Calculated properties

monoclinic boron trioxide in C2/m was studied in r²SCAN+rVV10, where its number of 2p electrons per boron atom in filled states equals 1.1, its centre of gravity of the occupied B 2p states with respect to the top of the valence band equals -6.24 eV, its number of 2p electrons per oxygen atom in filled states equals 4.9 and its centre of gravity of the occupied O 2p states with respect to the top of the valence band equals -4.41 eV.
monoclinic La4PtN2Te2 in C2/m was studied in r²SCAN+rVV10 shifted to the HSE06 gap, where its calculated absorption threshold measured from the band-gap energy equals 0.04 eV, its photon energy hν at the 10 per micron onset of direct absorption equals 1.98 eV, its linear absorption coefficient (direct transitions, 589 nm) equals 15 per μm and its ideal solar cell efficiency for a 0.5 μm thick absorber with direct absorption only equals 31.6 %.
Within r²SCAN, orthorhombic SmRhGe in Pnma is found to have an Im ε_inter at ħω = 0.5 eV of 37, an Im ε_inter at ħω = 0.75 eV of 42, an Im ε_inter at ħω = 1 eV of 32, an Im ε_inter at ħω = 1.25 eV of 24, an Im ε_inter at ħω = 1.5 eV of 18 and an Im ε_inter at ħω = 2 eV of 16.
Within r²SCAN, tetragonal La2ScIr4Ga3 in P-4m2 is found to have a mean Bader charge on lanthanum atoms of 1.62 e, a mean Bader charge on scandium atoms of 1.53 e, a mean Bader charge on iridium atoms of -1.41 e and a mean Bader charge on gallium atoms of 0.30 e.
Within r²SCAN, Cu2ZnTiS4 in I-42m is found to have an electron DOS mass mde of 1.3 m₀, an effective DOS Nc (T = 300 K) of 3.9e+19 cm^-3, an energy of the next conduction band above the lowest one of 0.61 eV, a mh of 2.4 m₀, a hole density-of-states effective mass of 5.3 m₀ and a VB effective density of states at 300 K of 3.1e+20 cm^-3.
Within r²SCAN, orthorhombic Fe3Ni2 in Pmna is found to have a dNN(Fe–Ni) of 2.31 Å and a NN Fe–Fe separation of 2.46 Å.
Within r²SCAN+rVV10, Na3ScSb2Te6 in C2/m is found to have a calculated direct gap Eg,dir with spin-orbit coupling included of 1.31 eV.
Within r²SCAN, tetragonal Ni3Pt4Zn in I4/mmm is found to have a compression modulus of 219 GPa.
Within r²SCAN, Ca2ScNpN4 in P2/m is found to have a principal EFG component Vzz at the Sc site of -4.51 ×10²¹ V/m², an asymmetry parameter of the electric field gradient at Sc of 0.33, a Sc quadrupolar coupling constant CQ (absolute value) of 24.0 MHz and a highest zero-field quadrupole resonance frequency of the Sc nuclei of 5.09 MHz.
Within r²SCAN, Hf2Cr4Si5 in Ibam is found to have a net magnetic moment μ of 0.00 Bohr magnetons per atom.
Within HSE06, tetragonal BaBeH4 in P4_2/nmc is found to have a calculated bandgap energy of 4.11 eV.
Within r²SCAN, tetragonal CaNb2Rh3 in P4/mmm is found to have an average Bader volume of Ca of 13.6 Å³, an average Bader volume of Nb of 13.3 Å³ and an average Bader volume of Rh of 21.7 Å³.
trigonal AcScTeO6 in P312 was studied in r²SCAN, where its hole effective mass mh* in the (001) plane equals 6.5 m₀ and its c-axis hole mass mh,c equals 3.8 m₀.
Within r²SCAN+rVV10, triclinic C26H36Cd2N2S6 in P-1 is found to have an electron DOS mass mde of 5.8 m₀, an effective DOS Nc (T = 300 K) of 3.5e+20 cm^-3, an energy of the next conduction band above the lowest one of 0.01 eV, a mh of 8.3 m₀, a hole density-of-states effective mass of 11 m₀ and a VB effective density of states at 300 K of 8.9e+20 cm^-3.
rhombohedral Ba6RhPd2Pt in R3 was studied in r²SCAN, where its average Bader volume of Ba equals 35.2 Å³, its average Bader volume of Rh equals 43.4 Å³, its average Bader volume of Pd equals 44.5 Å³ and its average Bader volume of Pt equals 44.6 Å³.
monoclinic PbEuI4 in P2/m was studied in r²SCAN+rVV10 shifted to the HSE06 gap, where its refractive index at 589 nm for light polarized almost perpendicular to the bc plane equals 2.11, its n at 589 nm along the indicatrix axis 4° from the crystallographic c axis equals 2.16 and its refractive index along the b axis at 589 nm equals 2.18.